Computed values

non-crystalline SiO<sub>2</sub>, one H2O molecule, at one supercell's bottleneck, ringed by 11 Si and 11 O atoms and centred 2.18 Å from the nearest atom of the empty host, with a closest H–O contact of 1.71 Å; transition-state theory on r2SCAN+rVV10 (remark: this method missed its lab check on average over such films; a learned potential made the glass; a lower path may be missing; the top is approximate, as no saddle converged; uncertain by an order of magnitude or more; a real film may be far more permeable); log10 of the permeability in mol/(m s Pa) (that cell's, dilute gas, 200 °C): -17.3; log10 of the permeability in mol/(m s Pa) (that cell's, dilute gas, 400 °C): -16.5; log10 of the permeability in mol/(m s Pa) (that cell's, dilute gas, 900 °C): -15.5